Calculations on Zn<sub>3</sub>MgO<sub>4</sub> in Cm, #8 (-2.4% biaxial strain in the (100) plane) with DFT-PBEsol yield a frequency of the lowest Γ-point optical mode (negative values denote imaginary frequencies) of 90.96 cm-1.